Relaxed structures from a DFT study of the etch step *Ta + *OH + HCl(g) → *Ta-Cl + H2O(g) (HCl turning OH into H2O) on amorphous Ta2O5 with 4.7 OH per nm²

They can include metastable forms and reference structures, such as a clean host or a free molecule. Learned potentials proposed many of the starting structures, and made any amorphous part.

A slab (ClH13O66Ta24), relaxed in r2SCAN+rVV10 with the first 49 atoms held:
104
Lattice="11.1278 0 0 -0.443 11.4116 0 0 0 27.5" pbc="T T F"
H 3.724 9.519 6
H 2.882 7.387 6.176
O 2.842 9.295 6.318
O 2.924 6.495 6.567
H 0.595 9.244 6.573
H 1.854 0.684 7.546
O 0.745 9.534 7.479
H 6.773 5.905 7.679
O 9.882 7.999 7.74
O 7.698 6.181 7.752
O 4.599 10.291 7.785
O 2.536 0.328 8.125
O 4.84 5.154 8.054
Ta 2.679 9.712 8.248
Ta 3.183 6.081 8.387
O 7.596 0.341 8.471
O 9.711 10.951 8.577
H 5.228 4.593 8.747
O 1.61 5.16 8.701
O 10.525 2.332 8.774
O 10.202 5.142 8.752
Ta 9.133 6.652 8.841
O 3.209 7.957 8.753
Ta 5.841 0.005 9.033
O 1.934 2.64 8.963
Ta 10.502 9.309 9.037
O 4.866 1.625 9.154
Ta 9.224 1.087 9.33
Ta 0.371 3.85 9.551
O 7.918 2.576 9.663
O 1.227 9.525 9.707
Ta 3.028 1.444 9.814
O 8.508 8.423 9.819
O 3.427 10.754 9.916
O -0.254 7.551 10.129
O 3.652 5.793 10.381
O 8.093 5.995 10.474
O 5.946 4.169 10.618
O 5.814 10.594 10.649
Ta 7.89 4.029 10.814
O 9.86 3.814 10.904
O 9.649 0.663 11.041
O 5.704 8.032 10.97
O 10.435 9.963 11.014
O 1.763 1.004 11.234
O 3.557 2.826 11.165
O 1.224 3.877 11.188
Ta 7.494 7.897 11.373
O 2.809 8.551 11.393
Ta 4.359 9.535 11.549
Ta 4.323 4.608 11.552
Ta 0.791 8.418 11.562
Ta -0.223 11.403 12.233
O 1.258 6.769 12.442
O 7.701 9.387 12.487
O 3.777 11.159 12.526
O -0.039 2.031 12.561
O 8.002 3.512 12.589
Ta 1.953 2.714 12.717
O 10.222 8.069 12.726
O 0.99 9.984 12.718
O 5.38 5.497 12.872
Ta 10.025 3.577 12.998
O 2.92 4.593 12.96
O 9.984 5.412 12.987
O 7.707 6.803 12.984
O 4.887 8.996 13.31
O 3.585 2.258 13.646
O 9.677 11.102 13.693
O 1.622 0.871 13.783
O 0.801 3.908 13.867
Ta 1.726 5.814 14.048
Ta 3.471 0.364 14.095
Ta 9.638 6.99 14.096
Ta 8.177 10.142 14.2
Ta 6.511 5.906 14.313
O 3.017 7.175 14.324
O 6.669 11.259 14.271
O 9.391 3.139 14.76
O 0.136 6.613 14.935
O 2.88 10 14.938
O 8.661 8.456 14.96
Ta 4.103 8.568 14.978
O 8.337 5.642 15.139
O 5.653 7.191 15.216
O 6.285 4.246 15.26
O 4.77 0.752 15.493
O 2.403 5.293 15.848
Ta 7.991 3.707 15.894
Ta 6.485 0.262 16.121
O 5.363 9.649 16.102
O 7.337 1.972 16.244
O 7.958 10.668 16.208
H 2.005 4.571 16.342
H 3.185 6.75 16.736
O 3.526 7.668 16.873
H 5.716 9.134 16.926
H 8.185 10.063 16.922
O 8.552 4.205 17.607
H 4.239 7.683 17.57
O 6.335 0.001 17.974
H 8.394 5.005 18.116
Cl 6.038 8.26 18.49
H 5.883 10.593 18.5

A slab (ClH13O66Ta24), relaxed in r2SCAN+rVV10 with the first 49 atoms held:
104
Lattice="11.1278 0 0 -0.443 11.4116 0 0 0 27.5" pbc="T T F"
H 3.724 9.519 6
H 2.882 7.387 6.176
O 2.842 9.295 6.318
O 2.924 6.495 6.567
H 0.595 9.244 6.573
H 1.854 0.684 7.546
O 0.745 9.534 7.479
H 6.773 5.905 7.679
O 9.882 7.999 7.74
O 7.698 6.181 7.752
O 4.599 10.291 7.785
O 2.536 0.328 8.125
O 4.84 5.154 8.054
Ta 2.679 9.712 8.248
Ta 3.183 6.081 8.387
O 7.596 0.341 8.471
O 9.711 10.951 8.577
H 5.228 4.593 8.747
O 1.61 5.16 8.701
O 10.525 2.332 8.774
O 10.202 5.142 8.752
Ta 9.133 6.652 8.841
O 3.209 7.957 8.753
Ta 5.841 0.005 9.033
O 1.934 2.64 8.963
Ta 10.502 9.309 9.037
O 4.866 1.625 9.154
Ta 9.224 1.087 9.33
Ta 0.371 3.85 9.551
O 7.918 2.576 9.663
O 1.227 9.525 9.707
Ta 3.028 1.444 9.814
O 8.508 8.423 9.819
O 3.427 10.754 9.916
O -0.254 7.551 10.129
O 3.652 5.793 10.381
O 8.093 5.995 10.474
O 5.946 4.169 10.618
O 5.814 10.594 10.649
Ta 7.89 4.029 10.814
O 9.86 3.814 10.904
O 9.649 0.663 11.041
O 5.704 8.032 10.97
O 10.435 9.963 11.014
O 1.763 1.004 11.234
O 3.557 2.826 11.165
O 1.224 3.877 11.188
Ta 7.494 7.897 11.373
O 2.809 8.551 11.393
Ta 0.807 8.43 11.547
Ta 4.329 4.614 11.553
Ta 4.376 9.514 11.599
Ta -0.214 11.406 12.221
O 1.217 6.761 12.404
O 7.707 9.411 12.459
O 3.762 11.189 12.514
O -0.042 2.033 12.556
O 8.009 3.501 12.583
Ta 1.954 2.713 12.712
O 10.203 8.097 12.724
O 0.994 9.986 12.722
O 5.369 5.526 12.886
Ta 10.04 3.594 12.976
O 2.925 4.583 12.953
O 9.943 5.432 12.998
O 7.682 6.829 13.005
O 4.837 8.992 13.335
O 3.575 2.267 13.67
O 9.692 11.113 13.69
O 1.616 0.872 13.77
O 0.793 3.927 13.837
Ta 1.745 5.832 14.007
Ta 3.457 0.363 14.078
Ta 9.649 7.021 14.094
O 3.102 7.123 14.18
Ta 8.191 10.152 14.163
O 6.675 11.27 14.246
Ta 6.473 5.96 14.336
O 9.404 3.165 14.75
O 0.152 6.651 14.904
O 8.627 8.479 14.96
O 2.902 10.038 14.977
Ta 4.004 8.518 15.098
O 6.271 4.288 15.247
O 8.319 5.677 15.159
O 5.635 7.229 15.316
O 4.799 0.764 15.472
O 2.33 5.314 15.828
Ta 8.01 3.769 15.854
Ta 6.507 0.33 16.066
O 5.392 9.672 16.147
O 7.34 2.031 16.202
O 7.986 10.75 16.171
H 1.802 4.72 16.369
H 6.068 9.081 16.502
H 2.88 6.899 16.681
O 3.167 7.838 16.721
H 8.432 10.331 16.913
H 1.738 8.644 17.12
Cl 0.604 9.28 17.407
O 8.53 4.208 17.609
O 6.346 0.167 17.967
H 8.46 3.661 18.396
H 5.477 10.876 18.46

A slab (ClH13O66Ta24), relaxed in r2SCAN+rVV10 with the first 49 atoms held:
104
Lattice="11.1278 0 0 -0.443 11.4116 0 0 0 27.5" pbc="T T F"
H 3.724 9.519 6
H 2.882 7.387 6.176
O 2.842 9.295 6.318
O 2.924 6.495 6.567
H 0.595 9.244 6.573
H 1.854 0.684 7.546
O 0.745 9.534 7.479
H 6.773 5.905 7.679
O 9.882 7.999 7.74
O 7.698 6.181 7.752
O 4.599 10.291 7.785
O 2.536 0.328 8.125
O 4.84 5.154 8.054
Ta 2.679 9.712 8.248
Ta 3.183 6.081 8.387
O 7.596 0.341 8.471
O 9.711 10.951 8.577
H 5.228 4.593 8.747
O 1.61 5.16 8.701
O 10.525 2.332 8.774
O 10.202 5.142 8.752
Ta 9.133 6.652 8.841
O 3.209 7.957 8.753
Ta 5.841 0.005 9.033
O 1.934 2.64 8.963
Ta 10.502 9.309 9.037
O 4.866 1.625 9.154
Ta 9.224 1.087 9.33
Ta 0.371 3.85 9.551
O 7.918 2.576 9.663
O 1.227 9.525 9.707
Ta 3.028 1.444 9.814
O 8.508 8.423 9.819
O 3.427 10.754 9.916
O -0.254 7.551 10.129
O 3.652 5.793 10.381
O 8.093 5.995 10.474
O 5.946 4.169 10.618
O 5.814 10.594 10.649
Ta 7.89 4.029 10.814
O 9.86 3.814 10.904
O 9.649 0.663 11.041
O 5.704 8.032 10.97
O 10.435 9.963 11.014
O 1.763 1.004 11.234
O 3.557 2.826 11.165
O 1.224 3.877 11.188
Ta 7.494 7.897 11.373
O 2.809 8.551 11.393
Ta 0.81 8.427 11.547
Ta 4.328 4.611 11.552
Ta 4.377 9.514 11.61
Ta -0.206 11.408 12.213
O 1.215 6.76 12.402
O 7.71 9.421 12.452
O 3.755 11.202 12.512
O -0.041 2.034 12.558
O 8.009 3.513 12.585
Ta 1.952 2.719 12.718
O 10.2 8.108 12.726
O 0.995 9.987 12.723
O 2.921 4.596 12.949
O 5.377 5.501 12.896
Ta 10.045 3.601 12.971
O 9.955 5.441 12.995
O 7.69 6.835 13.004
O 4.832 9.005 13.339
O 3.566 2.277 13.683
O 9.703 11.119 13.695
O 1.616 0.871 13.767
O 0.792 3.93 13.84
Ta 1.75 5.843 14.017
Ta 3.456 0.364 14.079
Ta 9.652 7.022 14.092
Ta 8.202 10.153 14.143
O 3.07 7.165 14.203
Ta 6.486 5.952 14.336
O 6.712 11.293 14.255
O 9.399 3.174 14.739
O 0.154 6.666 14.913
O 8.642 8.498 14.977
O 2.907 10.064 15.013
Ta 4.005 8.526 15.141
O 8.338 5.687 15.157
O 6.291 4.311 15.309
O 5.667 7.255 15.271
O 4.813 0.786 15.466
O 2.36 5.284 15.808
Ta 8.04 3.78 15.878
Ta 6.509 0.349 16.061
O 5.442 9.693 16.131
O 7.377 2.024 16.193
O 8.071 10.794 16.199
H 1.926 4.585 16.304
H 6.075 9.083 16.529
H 9.664 0.699 16.795
H 3.006 6.877 16.775
O 3.356 7.788 16.762
H 8.341 10.179 16.889
Cl 10.52 1.434 17.459
O 8.557 4.217 17.631
O 6.361 0.172 17.962
H 9.016 3.588 18.2
H 5.484 10.884 18.454

A slab (ClH11O65Ta24), relaxed in r2SCAN+rVV10 with the first 49 atoms held:
101
Lattice="11.1278 0 0 -0.443 11.4116 0 0 0 27.5" pbc="T T F"
H 3.724 9.519 6
H 2.882 7.387 6.176
O 2.842 9.295 6.318
O 2.924 6.495 6.567
H 0.595 9.244 6.573
H 1.854 0.684 7.546
O 0.745 9.534 7.479
H 6.773 5.905 7.679
O 9.882 7.999 7.74
O 7.698 6.181 7.752
O 4.599 10.291 7.785
O 2.536 0.328 8.125
O 4.84 5.154 8.054
Ta 2.679 9.712 8.248
Ta 3.183 6.081 8.387
O 7.596 0.341 8.471
O 9.711 10.951 8.577
H 5.228 4.593 8.747
O 1.61 5.16 8.701
O 10.525 2.332 8.774
O 10.202 5.142 8.752
Ta 9.133 6.652 8.841
O 3.209 7.957 8.753
Ta 5.841 0.005 9.033
O 1.934 2.64 8.963
Ta 10.502 9.309 9.037
O 4.866 1.625 9.154
Ta 9.224 1.087 9.33
Ta 0.371 3.85 9.551
O 7.918 2.576 9.663
O 1.227 9.525 9.707
Ta 3.028 1.444 9.814
O 8.508 8.423 9.819
O 3.427 10.754 9.916
O -0.254 7.551 10.129
O 3.652 5.793 10.381
O 8.093 5.995 10.474
O 5.946 4.169 10.618
O 5.814 10.594 10.649
Ta 7.89 4.029 10.814
O 9.86 3.814 10.904
O 9.649 0.663 11.041
O 5.704 8.032 10.97
O 10.435 9.963 11.014
O 1.763 1.004 11.234
O 3.557 2.826 11.165
O 1.224 3.877 11.188
Ta 7.494 7.897 11.373
O 2.809 8.551 11.393
Ta 0.811 8.426 11.546
Ta 4.326 4.61 11.551
Ta 4.378 9.512 11.611
Ta -0.206 11.403 12.218
O 1.216 6.758 12.402
O 7.702 9.409 12.466
O 3.764 11.204 12.511
O -0.043 2.03 12.563
O 8.013 3.506 12.583
Ta 1.953 2.715 12.719
O 10.2 8.1 12.715
O 0.994 9.982 12.725
O 2.919 4.594 12.95
O 5.374 5.5 12.896
Ta 10.045 3.6 12.965
O 9.952 5.436 12.997
O 7.691 6.826 13.002
O 4.828 8.999 13.339
O 3.57 2.282 13.682
O 9.7 11.109 13.692
O 1.626 0.871 13.769
O 0.787 3.926 13.839
Ta 1.755 5.844 14.016
Ta 3.474 0.369 14.082
Ta 9.656 7.026 14.09
O 3.08 7.154 14.203
Ta 8.194 10.159 14.16
O 6.705 11.309 14.248
Ta 6.491 5.954 14.325
O 9.384 3.184 14.751
O 0.157 6.672 14.911
O 8.651 8.49 14.969
O 2.902 10.063 15.008
Ta 4.003 8.53 15.144
O 8.336 5.685 15.158
O 6.31 4.279 15.271
O 5.666 7.243 15.27
O 4.828 0.785 15.462
O 2.338 5.281 15.816
Ta 8.035 3.785 15.882
Ta 6.531 0.352 16.072
O 5.428 9.69 16.12
O 7.374 2.05 16.244
O 7.999 10.757 16.175
H 1.857 4.629 16.332
H 6.095 9.098 16.49
H 2.987 6.875 16.764
O 3.342 7.785 16.756
H 8.401 10.309 16.924
O 6.339 0.151 17.962
Cl 8.722 4.349 17.991
H 5.486 10.847 18.45

A slab (ClH11O65Ta24), relaxed in r2SCAN+rVV10 with the first 49 atoms held:
101
Lattice="11.1278 0 0 -0.443 11.4116 0 0 0 27.5" pbc="T T F"
H 3.724 9.519 6
H 2.882 7.387 6.176
O 2.842 9.295 6.318
O 2.924 6.495 6.567
H 0.595 9.244 6.573
H 1.854 0.684 7.546
O 0.745 9.534 7.479
H 6.773 5.905 7.679
O 9.882 7.999 7.74
O 7.698 6.181 7.752
O 4.599 10.291 7.785
O 2.536 0.328 8.125
O 4.84 5.154 8.054
Ta 2.679 9.712 8.248
Ta 3.183 6.081 8.387
O 7.596 0.341 8.471
O 9.711 10.951 8.577
H 5.228 4.593 8.747
O 1.61 5.16 8.701
O 10.525 2.332 8.774
O 10.202 5.142 8.752
Ta 9.133 6.652 8.841
O 3.209 7.957 8.753
Ta 5.841 0.005 9.033
O 1.934 2.64 8.963
Ta 10.502 9.309 9.037
O 4.866 1.625 9.154
Ta 9.224 1.087 9.33
Ta 0.371 3.85 9.551
O 7.918 2.576 9.663
O 1.227 9.525 9.707
Ta 3.028 1.444 9.814
O 8.508 8.423 9.819
O 3.427 10.754 9.916
O -0.254 7.551 10.129
O 3.652 5.793 10.381
O 8.093 5.995 10.474
O 5.946 4.169 10.618
O 5.814 10.594 10.649
Ta 7.89 4.029 10.814
O 9.86 3.814 10.904
O 9.649 0.663 11.041
O 5.704 8.032 10.97
O 10.435 9.963 11.014
O 1.763 1.004 11.234
O 3.557 2.826 11.165
O 1.224 3.877 11.188
Ta 7.494 7.897 11.373
O 2.809 8.551 11.393
Ta 0.814 8.444 11.54
Ta 4.329 4.613 11.553
Ta 4.379 9.515 11.616
Ta 0.236 0.004 12.214
O 1.246 6.747 12.41
O 7.717 9.411 12.46
O 3.77 11.207 12.512
O -0.047 2.031 12.559
O 8.003 3.507 12.583
Ta 1.951 2.721 12.716
O 10.242 8.093 12.733
O 1.004 9.992 12.71
O 5.37 5.53 12.883
Ta 10.036 3.596 12.979
O 2.921 4.606 12.953
O 9.94 5.439 12.993
O 7.697 6.837 13.006
O 4.815 8.992 13.344
O 3.576 2.293 13.669
O 9.716 11.108 13.693
O 1.63 0.88 13.762
O 0.779 3.938 13.808
Ta 1.725 5.843 13.996
Ta 3.481 0.39 14.079
Ta 9.653 7.019 14.094
Ta 8.203 10.167 14.156
O 6.723 11.327 14.232
Ta 6.477 5.965 14.331
O 3.016 7.172 14.307
O 9.402 3.185 14.753
O 0.159 6.638 14.921
O 8.66 8.496 14.963
O 2.9 10.086 15.01
O 8.329 5.702 15.164
Ta 3.996 8.554 15.164
O 6.288 4.304 15.267
O 5.644 7.252 15.274
O 4.84 0.8 15.452
Ta 8.028 3.801 15.878
Ta 6.542 0.365 16.057
Cl 2.462 4.941 16.149
O 5.454 9.718 16.098
O 7.379 2.058 16.24
O 8.019 10.775 16.163
H 6.091 9.123 16.51
O 3.417 7.921 16.855
H 8.417 10.326 16.913
H 3.093 7.015 16.994
O 8.536 4.27 17.627
O 6.369 0.168 17.956
H 8.558 3.713 18.409
H 5.476 10.873 18.424

A slab (ClH11O65Ta24), relaxed in r2SCAN+rVV10 with the first 49 atoms held:
101
Lattice="11.1278 0 0 -0.443 11.4116 0 0 0 27.5" pbc="T T F"
H 3.724 9.519 6
H 2.882 7.387 6.176
O 2.842 9.295 6.318
O 2.924 6.495 6.567
H 0.595 9.244 6.573
H 1.854 0.684 7.546
O 0.745 9.534 7.479
H 6.773 5.905 7.679
O 9.882 7.999 7.74
O 7.698 6.181 7.752
O 4.599 10.291 7.785
O 2.536 0.328 8.125
O 4.84 5.154 8.054
Ta 2.679 9.712 8.248
Ta 3.183 6.081 8.387
O 7.596 0.341 8.471
O 9.711 10.951 8.577
H 5.228 4.593 8.747
O 1.61 5.16 8.701
O 10.525 2.332 8.774
O 10.202 5.142 8.752
Ta 9.133 6.652 8.841
O 3.209 7.957 8.753
Ta 5.841 0.005 9.033
O 1.934 2.64 8.963
Ta 10.502 9.309 9.037
O 4.866 1.625 9.154
Ta 9.224 1.087 9.33
Ta 0.371 3.85 9.551
O 7.918 2.576 9.663
O 1.227 9.525 9.707
Ta 3.028 1.444 9.814
O 8.508 8.423 9.819
O 3.427 10.754 9.916
O -0.254 7.551 10.129
O 3.652 5.793 10.381
O 8.093 5.995 10.474
O 5.946 4.169 10.618
O 5.814 10.594 10.649
Ta 7.89 4.029 10.814
O 9.86 3.814 10.904
O 9.649 0.663 11.041
O 5.704 8.032 10.97
O 10.435 9.963 11.014
O 1.763 1.004 11.234
O 3.557 2.826 11.165
O 1.224 3.877 11.188
Ta 7.494 7.897 11.373
O 2.809 8.551 11.393
Ta 0.81 8.423 11.548
Ta 4.328 4.614 11.551
Ta 4.375 9.517 11.609
Ta -0.212 11.406 12.214
O 1.227 6.758 12.407
O 7.7 9.406 12.475
O 3.748 11.204 12.503
O -0.049 2.031 12.552
O 8.006 3.509 12.587
Ta 1.949 2.717 12.713
O 10.212 8.098 12.721
O 0.997 9.989 12.718
O 5.37 5.535 12.877
Ta 10.04 3.59 12.98
O 2.925 4.592 12.952
O 9.96 5.431 12.982
O 7.703 6.827 12.997
O 4.836 9.026 13.35
O 3.553 2.268 13.678
O 9.692 11.098 13.691
O 1.597 0.869 13.768
O 0.791 3.924 13.839
Ta 1.756 5.833 14.022
Ta 3.433 0.35 14.07
Ta 9.663 7.005 14.082
O 3.064 7.167 14.224
Ta 8.205 10.133 14.174
O 6.657 11.264 14.241
Ta 6.481 5.972 14.322
O 9.405 3.172 14.751
O 0.156 6.644 14.915
O 8.677 8.482 14.968
O 2.875 10.051 14.985
Ta 4.009 8.531 15.138
O 8.33 5.676 15.151
O 5.673 7.284 15.248
O 6.257 4.322 15.27
O 4.791 0.785 15.455
Ta 7.996 3.774 15.848
O 2.362 5.269 15.81
Ta 6.495 0.324 16.003
O 7.312 2.032 16.125
O 5.341 9.75 16.22
O 7.998 10.765 16.151
H 1.917 4.584 16.314
H 3.046 6.892 16.809
O 3.393 7.802 16.779
H 8.343 10.295 16.913
H 5.607 9.33 17.046
O 8.497 4.157 17.619
Cl 6.488 0.203 18.386
H 8.351 3.615 18.399

A slab (ClH11O65Ta24), relaxed in r2SCAN+rVV10 with the first 49 atoms held:
101
Lattice="11.1278 0 0 -0.443 11.4116 0 0 0 27.5" pbc="T T F"
H 3.724 9.519 6
H 2.882 7.387 6.176
O 2.842 9.295 6.318
O 2.924 6.495 6.567
H 0.595 9.244 6.573
H 1.854 0.684 7.546
O 0.745 9.534 7.479
H 6.773 5.905 7.679
O 9.882 7.999 7.74
O 7.698 6.181 7.752
O 4.599 10.291 7.785
O 2.536 0.328 8.125
O 4.84 5.154 8.054
Ta 2.679 9.712 8.248
Ta 3.183 6.081 8.387
O 7.596 0.341 8.471
O 9.711 10.951 8.577
H 5.228 4.593 8.747
O 1.61 5.16 8.701
O 10.525 2.332 8.774
O 10.202 5.142 8.752
Ta 9.133 6.652 8.841
O 3.209 7.957 8.753
Ta 5.841 0.005 9.033
O 1.934 2.64 8.963
Ta 10.502 9.309 9.037
O 4.866 1.625 9.154
Ta 9.224 1.087 9.33
Ta 0.371 3.85 9.551
O 7.918 2.576 9.663
O 1.227 9.525 9.707
Ta 3.028 1.444 9.814
O 8.508 8.423 9.819
O 3.427 10.754 9.916
O -0.254 7.551 10.129
O 3.652 5.793 10.381
O 8.093 5.995 10.474
O 5.946 4.169 10.618
O 5.814 10.594 10.649
Ta 7.89 4.029 10.814
O 9.86 3.814 10.904
O 9.649 0.663 11.041
O 5.704 8.032 10.97
O 10.435 9.963 11.014
O 1.763 1.004 11.234
O 3.557 2.826 11.165
O 1.224 3.877 11.188
Ta 7.494 7.897 11.373
O 2.809 8.551 11.393
Ta 4.333 4.606 11.545
Ta 0.82 8.515 11.501
Ta 4.384 9.478 11.651
Ta 0.214 0.01 12.246
O 1.287 6.727 12.247
O 7.651 9.399 12.485
O 3.842 11.178 12.539
O -0.036 2.036 12.599
O 8.022 3.559 12.602
Ta 1.98 2.692 12.723
O 10.305 8.079 12.732
O 1.032 10.01 12.698
O 5.42 5.496 12.857
Ta 10.039 3.608 12.991
O 2.952 4.588 12.966
O 10.047 5.438 13.012
O 7.759 6.835 13.012
O 4.642 8.818 13.364
O 3.604 2.287 13.661
O 9.722 11.001 13.654
O 1.672 0.87 13.769
Ta 1.642 5.874 13.789
O 0.846 3.928 13.871
O 7.437 0.344 14.109
Ta 3.543 0.37 14.096
Ta 9.667 7.073 14.119
Ta 8.102 10.217 14.184
Ta 6.523 5.916 14.307
O 3.007 6.935 14.453
O 9.42 3.186 14.777
O 0.203 6.605 14.9
O 8.745 8.541 14.983
O 3.056 10.066 15.007
O 8.374 5.719 15.168
O 6.359 4.273 15.263
O 5.589 7.124 15.254
Ta 3.997 8.445 15.28
O 6.19 9.74 15.286
O 4.963 0.835 15.351
Ta 6.706 0.469 15.939
Ta 8.102 3.835 15.938
H 6.433 9.168 16.029
O 8.275 11.05 16.102
O 7.412 2.153 16.479
Cl 2.223 7.857 16.914
H 8.533 10.513 16.856
O 4.771 8.824 17.079
O 8.687 4.402 17.635
O 5.883 11.125 17.616
H 5.443 10.24 17.654
H 4.174 8.477 17.755
H 8.686 3.919 18.465
